Computed values

Q: What does RPBE//r2SCAN+rVV10 give for the reaction ZrI3* + F* + SiI4(g) → ZrI4* + SiFI3(g) at a top Zr atom (originally bonded to 6 F) on non-crystalline ZrF4 (A = 1.39 nm² per surface cell) (remark: not checked against measurements; one site of one small amorphous model)?
A: The reaction energy of the ligand's uptake is -1.63 eV.

Task: estimate the HSE06-D3(BJ)//r2SCAN+rVV10 result for the reaction Zr(OH)3* + F* + H2O(g) → Zr(OH)4* + HF(g) at a top Zr atom (originally bonded to 6 F; already out on the surface, 6.4 Å from its lattice site) on fluorine-terminated m-ZrO2(-111) with a F surface density of 18.0 nm⁻² (rebuilt surface structure, A_cell = 1.33 nm²) (remark: not checked against measurements; a state may be metastable; includes a rearrangement of the surface; the surface has many rebuilt forms, and lower ones may exist; the surface is metastable, as it has a lower form).
Answer: reaction energy of the ligand's uptake 0.19 eV